{"formula": "Hf(NMe2)4/Al(111)", "case": "coverage 0.91 per nm², intact", "xc": "r2SCAN+rVV10", "shortest adsorbate–surface Hf–Al distance [angstrom]": 3.12, "shortest adsorbate–surface N–Al distance [angstrom]": 1.98, "largest change in Hf-N bond length on adsorption [angstrom]": 0.314, "largest change in C-N bond length on adsorption [angstrom]": 0.031, "largest change in C-H bond length on adsorption [angstrom]": -0.010}